First-principles data

We ran rev-vdW-DF2 on MoO2(acac)2 adsorbed on Mo(110) (acac: acetylacetonate) (remark: some starts fell apart, so it may be short-lived) and found that its nearest-neighbour distance from adsorbate Mo to surface Mo is 2.72 angstrom, its minimum adsorbate–surface C–Mo distance is 2.31 angstrom, its minimum adsorbate–surface H–Mo distance is 2.05 angstrom, its minimum adsorbate–surface O–Mo distance is 2.03 angstrom, its length of the longest C-C bond within the adsorbed species is 1.52 angstrom and its longest Mo–O bond in the adsorbed species is 2.37 angstrom.